Simulation summary

Formula, Space group, System, Functional, "Formation energy of a 5 nm particle, from slabs that a learned potential alone relaxed [eV per atom]"
CdBa, "Pm-3m, no. 221", face: (1 0 0), "r2SCAN+rVV10, with faces that PET-OMat relaxed and DFT didn't", -0.242
scheelite-type WBaO4, "I41/a, no. 88", -, "r2SCAN, with faces that PET-OMat relaxed and DFT didn't", -2.822
KTaB2O6, "R-3, no. 148", -, "r2SCAN, with faces that PET-OMat relaxed and DFT didn't", -2.701
LaAsS, "Pnma, no. 62", -, "r2SCAN, with faces that PET-OMat relaxed and DFT didn't", -1.789
ZrS, P4/nmm, -, "r2SCAN, with faces that PET-OMat relaxed and DFT didn't", -1.598
Ga2BaH2, "P-3m1, no. 164", -, "r2SCAN, with faces that PET-OMat relaxed and DFT didn't", -0.483
CrLiS2, "P-3m1, no. 164", face: (0 0 1), "r2SCAN+rVV10, with faces that PET-OMat relaxed and DFT didn't", -1.234